First-principles data

compound & symmetry & system & functional & remark & result & experiment \\
\hline
RbCu$_{2}$PaS$_{4}$ & No. 12 & elements: metals & DFT-HSE06 & another defect is cheaper & energy of the cheapest swap of two unlike atoms 2.92 eV & - \\
chalcopyrite BeSiN$_{2}$ & No. 122 & H in an interstitial position (H$_\text{i}$) & DFT-r2SCAN & in a cell of 24 atoms & volume that one added H atom takes up 5.2 Å³ & - \\
GaTeI & Pnnm & - & r2SCAN+D4 & - & net magnetic moment 0.00 μB per atom & - \\
Cs2ZnTe2 & P42/mcm & - & r2SCAN+rVV10 & - & shear modulus 6 GPa; Young's modulus 17 GPa & - \\
Sc$_{8}$Te$_{7}$ & No. 139 & - & r2SCAN+rVV10 & - & volume 25.8 Å³ per atom & - \\
arsenolite (As4O6) & Fd-3m & - & G0W0 with spin-orbit coupling & - & calculated band gap 6.61 eV & band gap = 4.0 eV (senarmontite type) \\
NaSc7HfTiN10 & R3m & - & DFT (LDA) & - & density 5.32 g/cm³; energy above competing phases 45 meV/atom; states at Fermi level 0.04 per eV per atom & - \\
Cs$_{2}$BaSiO$_{4}$(0 0 1) & No. 14 & - & DFT-r2SCAN & - & surface energy 0.40 J/m² & - \\
Ir$_{3}$Sn$_{7}$ & No. 229 & - & DFT-r2SCAN & - & bulk modulus 129 GPa & - \\
ordered W$_{0.5}$Mo$_{0.5}$S$_{2}$ & No. 62 & - & rev-vdW-DF2 & - & volume 18.0 Å³ per atom & - \\
SrNi$_{5}$Co$_{2}$O$_{14}$ & No. 2 & - & r2SCAN+U & - & volume 12.6 Å³ per atom & - \\
Pb3O4 & P42/mbc & - & DFT-r2SCAN & - & density 8.67 g/cm³; energy above competing phases -26 meV/atom; cohesive energy 4.00 eV/atom & density = 8.79 g/cm³ (tetragonal, 293 K), cohesive energy = 3.3927 eV per atom (tetragonal, 0 K) \\
Tc$_{3}$Ge$_{2}$As & No. 62 & - & r2SCAN+rVV10 & - & formation energy -0.16 eV per atom & - \\
PbAl$_{2}$O(BO$_{3}$)$_{2}$ & No. 167 & - & DFT-r2SCAN & - & volume 14.2 Å³ per atom & - \\
SrTa$_{4}$O$_{11}$ & No. 182 & - & r2SCAN+U, scaled to measurement & - & energy of Mn²⁺'s emission from r2SCAN+U 2.35 eV & - \\
K$_{2}$BaAl$_{3}$Si$_{3}$ & No. 193 & face: (0 0 1) & r2SCAN, with faces that a learned potential relaxed and DFT didn't & - & formation energy of a 5 nm particle, from slabs that a learned potential relaxed and DFT didn't -0.041 eV per atom & - \\
Hf2ZrNbMoC5 & P63mc & - & DFT-r2SCAN & - & bulk modulus 278 GPa & - \\
Li$_{4}$Ni$_{9}$O$_{11}$ & No. 166 & - & r2SCAN+U+rVV10 & - & calculated least direct gap 3.64 eV & - \\
ZrV$_{17}$B$_{36}$(0001) & No. 191 & - & DFT-r2SCAN & - & surface energy 3.33 J/m² & - \\
Ca$_{8}$Gd$_{15}$CuO$_{32}$ & No. 12 & - & DFT-r2SCAN & the magnetic order is undecided & largest atomic moment 6.85 μB; magnetisation 0.09 T; lead of parallel spins over the best other order -4 meV per magnetic atom & - \\
Bi$_{7}$MoO$_{8}$(NO$_{3}$)$_{8}$ & No. 8 & - & r2SCAN+rVV10 & - & net magnetic moment 0.06 μB per atom & - \\
CaAu & No. 62 & - & DFT-r2SCAN & - & bulk modulus 54 GPa & - \\
Li4Sr4Sb3As & Pm & gap: HSE06, wavelength: 589, thickness: 500 & r2SCAN with independent particles and HSE06's gap, at long wavelengths & - & long-wave refractive index by independent particles 2.89; long-wave birefringence by independent particles 0.031 & - \\
Ba$_{5}$Hf$_{4}$TaN$_{10}$ & No. 85 & - & DFT-r2SCAN & - & shear modulus 44 GPa; Young's modulus 116 GPa & - \\